| compound | space group | theory | electron effective mass [m₀] |
|---|---|---|---|
| cristobalite-type BPO4 | I-4 | PBE | 0.58 |